First-principles data

formula	space group	system	method	remark	result
monoclinic HfO₂	P2₁/c	Mo on the Hf site (MoHf), overall spin moment 1 μB when the defect charge is -3, 0 μB when it is -4, metastable arrangement when it is -3	HSE06	one charge is never the lowest (negative U); the host also self-traps holes; such energies were too low in their lab check	vertical emission energy if radiative (hole capture at charge -4) 4.65 eV
diamond cubic Si	Fd-3m	C on Si's site next to interstitial Cu, net spin 0 μB at charge +1 and 1 μB at charge 0	HSE06	one charge is never the lowest (negative U); the pair isn't bound at some charges; such energies were too low in their lab check	vertical emission energy if radiative (electron capture at charge +1) 0.11 eV; vertical photoionization energy (electron release from charge 0) 0.16 eV; vertical emission energy if radiative (hole capture at charge 0) 0.98 eV; vertical photoionization energy (hole release from charge +1) 1.03 eV
4H-CSi	-	Cd on the Si site (CdSi), Si(h) site, total magnetization 2 μ_B (q = 0) and 1 μ_B (q = -1)	DD-r²SCAN	such values missed their lab check	vertical emission energy if radiative (electron capture at charge 0) 2.07 eV; vertical photoionization energy (electron release from charge -1) 2.71 eV; vertical emission energy if radiative (hole capture at charge -1) 0.79 eV; vertical photoionization energy (hole release from charge 0) 1.43 eV
monoclinic O₂Zr	-	Co on the Zr site (CoZr), M_tot = 4 μ_B at q = -1, M_tot = 3 μ_B at q = -2	r²SCAN	such energies were too low in their lab check	vertical emission energy if radiative (electron capture at charge -1) 1.57 eV; vertical photoionization energy (electron release from charge -2) 3.20 eV
beta-Si3N4	P63/m	vanadium (V, which isn't a vacancy) on Si's site, net spin 1 μB at charge 0 and 2 μB at charge -1	HSE06	such energies were too low in their lab check	vertical emission energy if radiative (electron capture at charge 0) 2.27 eV; vertical photoionization energy (electron release from charge -1) 3.86 eV; vertical emission energy if radiative (hole capture at charge -1) 1.91 eV; vertical photoionization energy (hole release from charge 0) 3.50 eV
sapphire (Al₂O₃)	-	Hf on the Al site (HfAl), M_tot = 0 μ_B at q = +1, M_tot = 1 μ_B at q = 0	r²SCAN	such energies were too low in their lab check	vertical emission energy if radiative (electron capture at charge +1) 0.13 eV; vertical photoionization energy (electron release from charge 0) 2.31 eV; vertical emission energy if radiative (hole capture at charge 0) 4.84 eV; vertical photoionization energy (hole release from charge +1) 7.02 eV
β-Ga₂O₃	-	interstitial N (Nᵢ), overall spin moment 1 μB when the defect charge is +2, 2 μB when it is +1, metastable arrangement when it is +2	HSE06	such energies were too low in their lab check	vertical emission energy if radiative (electron capture at charge +2) 1.08 eV
wurtzite GaN	-	N vacancy paired with Si on the Ga site (VN–SiGa), M_tot = 0 μ_B at q = +2, M_tot = 1 μ_B at q = +1	HSE06	the pair isn't bound at some charges; such energies were too low in their lab check	vertical emission energy if radiative (electron capture at charge +2) 0.26 eV; vertical photoionization energy (electron release from charge +1) 1.58 eV; vertical emission energy if radiative (hole capture at charge +1) 1.64 eV; vertical photoionization energy (hole release from charge +2) 2.96 eV